Calculated properties

TiZr2HfS8 [P-42m, No. 111] | PBEsol+U | mean electron mass: 0.28 m_e
Hf3ZrO8 [P1], +1.5% biaxial strain in the (001) plane | SCAN | mean electron mass: 2.31 m_e
PbBaCs2I6 [P4/mmm, No. 123] | PBE+D3 | mean electron mass: 0.22 m_e
Al2GaBN4 [Fmm2, No. 42] | PBEsol | mean electron mass: 0.40 m_e
TiZrHfPb3O9 [P3m1, No. 156], (0001) plane strained biaxially by -1% | PBEsol | mean electron mass: 1.23 m_e
SnGeSi2O8 [P1], +1.5% uniaxial strain along [001] | PBE | mean electron mass: 0.73 m_e
Sc4Y3N7 [Cm, No. 8] | LAK (remark: doubtful) | mean electron mass: 0.26 m_e
CdHgZn3Te5 [Cm], +2% uniaxial strain along [001] | PBE+D4 | mean electron mass: 0.05 m_e
GeSiN2O [Cc, No. 9], (001) plane strained biaxially by +3% | LDA | mean electron mass: 0.43 m_e
hexagonal Na2CO3, (0001) plane strained biaxially by +1.5% | PBE | mean electron mass: 0.61 m_e
Ge2N2O [Cmc2_1, No. 36], -1% [001] uniaxial strain | r²SCAN | mean electron mass: 0.32 m_e
Al2LaBO6 [R32, No. 155] | PBEsol | mean electron mass: 0.45 m_e
Ta2LiKO6 [Pmm2, No. 25], -1.6% [010] uniaxial strain | PBE | mean electron mass: 0.48 m_e
Li2TaNbO6 [R-3], +2% uniaxial strain along [1-100], other dimensions held | PW91 (remark: doubtful) | mean electron mass: 0.60 m_e
Mg4H7F [Amm2, No. 38] | PBE | mean electron mass: 0.47 m_e
Sb3GaSe2Te4, nanosheet | PBE (remark: doubtful) | mean electron mass: 0.57 m_e
Al4YBN6 [P3m1, No. 156] | PBE (remark: doubtful) | mean electron mass: 0.46 m_e
Mg2Zn3O5 [R3m], -3% uniaxial strain along [0001] | vdW-DF-cx | mean electron mass: 0.22 m_e
ScInO3 [R32, No. 155] | PBE | mean electron mass: 0.35 m_e
Ca3SnNb2O9 [P-3m1] | PBEsol (remark: doubtful) | mean electron mass: 0.62 m_e
GaAl2Sb2As [P3m1] | r²SCAN | mean electron mass: 0.07 m_e
AlInCu2O4 [C2/m, No. 12], +1% [100] uniaxial strain | PBE | mean electron mass: 0.51 m_e
phenacite-type Ge3N4, uniaxial ε_[1-100] = +2.25%, ε⊥ = 0 | PBE | mean electron mass: 0.20 m_e
Cu4OS [P-43m, No. 215] | rSCAN | mean electron mass: 0.20 m_e
TiO2 [P21/c], on the lattice of HfO2 | PBEsol (remark: doubtful: a control may not isolate what it is meant to, or may not be quite as described) | mean electron mass: 1.21 m_e; vs experimental value: unstrained TiO2 (anatase, I41/amd): electron mass = 1 m_e (single crystal)
In4TeSeS2, nanosheet, uniaxial ΔL/L0 = +1% along the in-plane direction orthogonal to a shortest lattice vector | PBEsol | mean electron mass: 0.20 m_e
AlScLa2O6 [I4/m, No. 87] | r²SCAN | mean electron mass: 0.68 m_e
Cr2CuK3O8 [P-3m1, No. 164] | PBEsol | mean electron mass: 2.24 m_e
Sn2GeSiO8 [Pmmm] | PBE | mean electron mass: 0.20 m_e
AlInO3 [R3c, No. 161], (10-10) plane strained biaxially by +0.5% | LDA | mean electron mass: 0.27 m_e
SrZrO3 [Pm-3m], on the lattice of SrTiO3 | PBE | mean electron mass: 0.45 m_e
Zr3Hf3N4O6 [Cm, No. 8], +3% [010] uniaxial strain | PBE | mean electron mass: 1.00 m_e